Simulation summary

At the BEEF-vdW level, MgCd2AsClI2 (Pm, monoclinic) shows a formation energy of -0.83 eV per atom.
At the DFT-r2SCAN level, Ga2CO (I-42d, tetragonal) shows an average electron effective mass of 0.18 m_0.
At the DFT-PBEsol level, PtNi (R-3m, rhombohedral) shows a lowest zone-centre optic mode frequency (negative when imaginary) of 135.2 cm⁻¹.
According to DFT-PBEsol, lead telluride (PbTe) (P63/mmc, hexagonal) (biaxially strained by +1.2% in the (11-20) plane) has a strain energy E_s of 1.981 meV per atom and a half-trace of the in-plane stress tensor (compression negative) of 0.784 GPa.
At the DFT-PBEsol level, Ti3MoRu2 (P4/mmm, tetragonal) shows a formation energy of -0.53 eV per atom.
According to PBEsol+SOC, NdNi4Ag (F-43m, cubic) has a calculated band gap E_g of 0.00 eV.
At the DFT-HSE06 level, Sr4ZnS5 (I4/mmm) shows an incompressibility of 52 GPa.
According to optB86b-vdW, LaI3 (Cmcm) has a cell volume per atom of 38.5 Å³/atom.
According to PET-OMAD-S (machine-learned potential), K2YBiS4 (P2/m) has an incompressibility of 42 GPa.
According to SevenNet-l3i5 (machine-learned potential), Au2Ga2Te3Se (C2, monoclinic) (biaxially strained by -3.6% in the (001) plane) has a cell volume per atom of 29.3 Å³/atom.
According to MACE-MPA-0 (machine-learned potential), CoAuSn4 (P4/mmm) has an incompressibility of 78 GPa.
According to DFT-PBEsol, Ir5Tl (Cmmm, orthorhombic) (remark: without LO-TO splitting) has a top zone-centre optical mode of 188 cm⁻¹.
At the DFT-PBEsol level, Ba6ZrS8 (Fm-3m, cubic) shows an incompressibility of 45 GPa.
At the DFT-PBEsol level, NaBeBi (P63/mmc) (remark: doubtful: two programs disagree under PBEsol) shows an average electron effective mass of 0.09 m_0.
According to DFT-HSE06, Ta4Mo (R-3m) has a cell volume per atom of 17.5 Å³/atom.
According to DFT-HSE06, RbAgTiF6 (P312, trigonal) has an incompressibility of 20 GPa.